{"formula": "m-hafnium oxide", "case": "substitutional As impurity at the O site (AsO), on O bonded to 3 Hf at 2.08 Å on average, magnetization 1 μB per cell at charge 0 and 0 μB per cell at charge -1", "xc": "DD-r²SCAN", "remark": "one charge is never the lowest (negative U); the host also self-traps holes; such values missed their lab check", "PL band width W(0 K) for hole capture by the -1 state [eV]": 0.49}